Computed values

[r2SCAN on HSE06 geometries] cubic magnesium oxide MgO [Fm-3m, cubic], chromium at the magnesium position, charge 0, spin 2, about D4h symmetry, nucleus: Cr with 6 O at 2.07 to 2.20 Å, part of the defect and with the most spin (remark: not checked against measurements): nuclear quadrupole coupling e²qQ/h of ⁵³Cr = -34.5 MHz
[r2SCAN on HSE06 geometries] rutile SnO2 [P42/mnm], Cr on Sn's site, charge 0, spin 1, about D2h symmetry, nucleus: Cr with 6 O at 1.93 to 1.96 Å, part of the defect and with the most spin (remark: not checked against measurements): nuclear quadrupole coupling e²qQ/h of ⁵³Cr = 32.2 MHz
[r2SCAN on HSE06 geometries] w-AlN, chromium at the aluminum position, charge -2, spin 5/2, about C3v symmetry, nucleus: Cr with 4 N at 2.13 to 2.15 Å, part of the defect and with the most spin (remark: not checked against measurements): nuclear quadrupole coupling e²qQ/h of ⁵³Cr = 1.63 MHz
[DD-PBE0 on HSE06 geometries] α-Al2O3 [R-3c], Cr on Al's site, charge +1, spin 1, about C1 symmetry, nucleus: Cr with 6 O at 1.84 to 1.96 Å, part of the defect and with the most spin (remark: not checked against measurements): nuclear quadrupole coupling e²qQ/h of ⁵³Cr = -38.9 MHz